MoNi9Ga2 (P4/mmm), neutral Mo vacancy, 48-atom cell, from the pure elements
functional: r2SCAN+rVV10
defect formation enthalpy ΔHf: 1.69 eV

Pt4 Sc1 Sr2 Zn3 (C222)
functional: DFT (r2SCAN)
lattice constant a: 6.011 Å
b lattice parameter: 6.014 Å
c-axis length: 11.16 Å

(11-20) As2 Li4 Sr1 surface (R-3m), 6.6 Å slab
functional: hybrid DFT (HSE06)
surface energy γ: 0.86 J/m^2

As1 Sn2 Te1 (R3m), Al replacing As, 1 out of 7
functional: PET-MAD-S 1.6 (machine-learned potential)
energy of substitution: 0.87 eV

cobalt phosphoselenide (CoPSe) (Pca21)
functional: DFT (r2SCAN)
remark: doubtful
hole eff. mass (directional harmonic avg.): 0.454 m_e

Cu2 Pt9 W1 (P4/mmm)
functional: DFT (r2SCAN)
electronic DOS in a window of about ±0.4 eV centered on the Fermi energy: 0.860 states/eV per atom

6R-calcium disilicide (R-3m), Na replacing Ca, 1 out of 8
functional: LAK
electronic DOS in a window of about ±0.4 eV centered on the Fermi energy: 0.099 states/eV per atom

NbSiSb (P4/nmm), (101) surface, 13.3 Å film
functional: r2SCAN+SOC
remark: doubtful: it includes the strain energy of another functional's geometry
surface energy γ: 1.65 J/m^2